Computed values

According to r²SCAN, an O atom (bonded to 2 In and 1 Ga; 3.67 Å from the defect) at interstitial H (charge +1; as a hydroxyl; nearest metals Zn at 2.6 Å, Ga at 2.6 Å, Zn at 2.7 Å, In at 2.8 Å and In at 3.2 Å) in a-InGaZnO4 (cooling rate 3 K/ps) (remark: such values missed their lab check; a learned potential made the glass; includes a lasting rearrangement of the glass) has a ¹⁷O quadrupolar coupling constant C_Q of 4.18 MHz and a ηQ of 0.53.